compound, symmetry, case, theory, remark, result
ordered Sn₀.₂₅Si₀.₇₅O₂, No. 25, -, PBEsol, doubtful: it includes the strain energy of another functional's geometry, configurational energy (Immm ordering taken as zero) 19.14 meV per atom
ordered Hf₀.₅Ti₀.₅GeSi, No. 5, +2.4% biaxial strain in the (001) plane, WC, -, electronic DOS in a window of about ±0.2 eV centered on the Fermi energy 0.344 states/eV per atom
Na2KS3, Amm2, +0.75% uniaxial strain along [100], vdW-DF-cx, -, theoretical min. direct gap 1.596 eV
Sb2Se3, -, "sheet, +1% biaxial strain in its plane", HSE06, -, ionization energy 5.62 eV